First-principles data

compound; space group; system; method; remark; enthalpy of formation [eV per atom]
ScBi4Se7; P-3m1; -; r2SCAN+rVV10; -; -0.65
hafnium sulfide (Hf5S4); I4/m, no. 87; -; GGA-PBEsol; -; -1.24
intermetallic WFe2Zn; P4/mmm, no. 123; -; GGA-PBEsol; -; 0.13
intermetallic VHg; P21/m, no. 11; -; GGA-PBEsol; -; 0.23
magnesium iridium oxide (MgIr2O6); Cmmm, no. 65; -; MACE-MPA-0 (machine-learned potential); -; -1.31
Co5NiGe4; Pm; -; BEEF-vdW; doubtful: it includes the strain energy of another functional's geometry; -0.06
Rb2Ge3Te5; C2/m, no. 12; -; r2SCAN+SOC; doubtful: it includes the strain energy of another functional's geometry; -0.45
intermetallic Pd3Fe7; C2/m, no. 12; spins ferromagnetic; r²SCAN; -; -0.01
WGe2; I4/mmm; -; WC; -; -0.02
intermetallic Nb3V5Pd; Imm2, no. 44; -; PET-OMat-S (machine-learned potential); -; -0.03
intermetallic PdHgCu3; C2/c, no. 15; -; HSE; doubtful: it includes the strain energy of another functional's geometry; -0.11
intermetallic Mg7Bi2; P-31m, no. 162; -; HSE; doubtful: it includes the strain energy of another functional's geometry; -0.04
TaCoP; Pnma; -; r²SCAN; -; -0.80
intermetallic Ta7Ru; I4/mmm, no. 139; -; HSE; doubtful: it includes the strain energy of another functional's geometry; -0.19
Nb3VS10; Pm; -; r²SCAN; -; -0.81
GeSnO3; Pm-3m; -; RPA@r2SCAN; -; -1.11
IrCoGe2Si2; R-3m, no. 166; -; LDA; doubtful: it includes the strain energy of another functional's geometry; -0.36
tin platinum selenide (SnPtSe4); Imma, no. 74; -; SCAN; -; -0.44
intermetallic CuInSn6; R-3, no. 148; -; SG4; -; -0.01
titanium vanadium chromium nitride (TiV2CrN4); Imma, no. 74; Imma order with 62% unlike pairs; r²SCAN; doubtful: it includes the strain energy of another functional's geometry; -1.26
lead cadmium zinc selenide (Pb2CdZnSe4); Pmmm, no. 47; -; vdW-DF2; -; -0.47
MoSi4C5; R3m, no. 160; -; OFR2; doubtful: it includes the strain energy of another functional's geometry; -0.07
InScO3; R3m; -; GGA-PBEsol; -; -2.58
Al2B3P4As; R3m, no. 160; -; SCAN; doubtful: it includes the strain energy of another functional's geometry; -0.29
aluminum bismuth telluride (AlBiTe); Pnma, no. 62; -; PET-OMat-S (machine-learned potential); doubtful: it relaxed to a cell whose proportions differ from the given one's by over 8%; -0.22
intermetallic NbPd3Au5; Imm2, no. 44; -; BLYP; doubtful: it includes the strain energy of another functional's geometry; -0.05
lead zinc tungsten oxide (Pb2ZnWO6); Fm-3m, no. 225; -; r2SCAN+rVV10; -; -1.86
W5Rh; P4/mmm; -; SevenNet-0 (machine-learned potential); -; -0.09
Cr8N; P42/mnm; -; HSE; -; 0.87
Pd6PTe2; I4mm, no. 107; -; r²SCAN; -; -0.25
tantalum tungsten selenide (TaW3Se8); Pmm2, no. 25; -; r²SCAN; doubtful: it includes the strain energy of another functional's geometry; -0.69
Ca2HgO2I2; C2/m, no. 12; -; GGA-PBEsol; -; -1.87